DFT results

With r2SCAN, we obtain for the (11-20) α-zirconium surface a work function of 3.1 eV. Experimentally, Zr (P63/mmc) has a work function of 4 eV.
Calculations on the (401) In4Pt2Y5 surface (#55) with r2SCAN yield a work function of 3.5 eV.
Calculations on the (100) NiBa2Ge2 surface (#65) (spin polarization neglected) with r2SCAN yield a work function of 1.8 eV.
With r2SCAN, we obtain for the (211) Pd12W surface (#204) a work function of 4.7 eV.
Calculations on the (0001) tungsten dinitride surface (#187) with r2SCAN yield a work function of 6.7 eV.
With r2SCAN, we obtain for the (0001) Cr2TaC2As surface (#194) a work function of 5.5 eV.
Calculations on the (001) ZnPt5Hf surface (#123) with r2SCAN yield a work function of 4.3 eV.
Calculations on the (010) Cu2Ni13V3 surface (#65) with r2SCAN yield a work function of 4.3 eV.
Calculations on the (21-30) NiAs-type nickel bismuthide surface (spin polarization neglected) with r2SCAN yield a work function of 4.2 eV.
Calculations on the (40-1) Ga2Pt3Si4 surface (#12) with r2SCAN yield a work function of 4.9 eV.
Calculations on the (110) L21 InTiNi2 surface (spin polarization neglected) with r2SCAN yield a work function of 4.4 eV.
Calculations on the (2-1-12) WRh2O6 surface (#162) with PBEsol yield a work function of 5.6 eV.